The (010) surface of MgZn2S3 (Cm) (5.7 Å film) was studied in PBE (remark: doubtful: it includes the strain energy of another functional's geometry), where its surface energy equals 0.5 J/m².
A neutral Ti vacancy in ZrTiHf2C2N2 (P4/mmm) (32-atom cell) was studied in r²SCAN, where its density of states within about 0.4 eV of the Fermi level equals 0.189 states/eV per atom.
The (001) surface of C54 TiSi2 (Fddd) (4.3 Å film) was studied in PBEsol, where its work function equals 4.1 eV. In experiments on TiSi2 (Fddd), the work function is 4 eV (approximate mid-value of reported values).
Within PBE, bcc Fe(110) surface (22.0 Å film) is found to have a mean distance to the nearest neighbour of 2.457 Å, a distance between the film's outermost nuclei of 20.08 Å and a shortest distance between two atoms of 2.455 Å.